Pt1 Ra2 in Fm-3m, (111)-oriented surface | r²SCAN+rVV10 | surface energy per unit area 0.4 J/m²
Cd2 Cl6 Hg1 in C2/m | hybrid DFT (HSE06) | theoretical direct band gap 4.11 eV
Ge2 Ni3 Zn2 in R-3m | DFT (r2SCAN) | net magnetic moment μ 0.0 μ_B/atom
Bi1 Sb3 Th2 in P-4m2 | r²SCAN+rVV10 | ΔHf -0.9 eV per atom
AcPdSi in I41md | DFT (r2SCAN) | ΔHf -0.9 eV per atom
B2 Br1 Y2 in P-6m2 | DFT (r2SCAN) | ΔHf -0.9 eV per atom
B2 Ca1 Rh2 in Fddd | r²SCAN+rVV10 | theoretical density 6.23 g/cm³ | energy above the lowest-energy combination of other phases -30 meV per atom | atomization energy per atom 5.97 eV per atom | N(EF) 0.16 per eV per atom
SiC (polytype 4H, dopant Al, dopant concentration 10^17.8/cm³, growth temp. 1200 °C, anion share 1) | r²SCAN (remark: an upper limit) | decimal logarithm of the compensation charge density in cm⁻³ 12